First-principles data

Q: What does r²SCAN+U+V give for CrMnAs (R-3m, No. 166) (element: Mn)?
A: The average U value from linear response theory with r²SCAN is 4.70 eV and the mean linear-response V (metal–ligand, r2SCAN) is 0.03 eV.

Task: estimate the DFT-r2SCAN result for Ba2PdPt2B2 (Cmcm, No. 63).
Answer: E_form -0.53 eV/atom

Q: What does DFT-r2SCAN give for VNi2Be3 (P6/mmm, No. 191)?
A: The B_0 is 184 GPa.

Q: What does r²SCAN+rVV10 give for NH4MoCl4 (C2, No. 5)?
A: The density ρ is 2.68 g cm⁻³, the decomposition energy ΔE_d (compound minus competing phases) is 4 meV/atom and the atomization energy per atom is 3.46 eV/atom.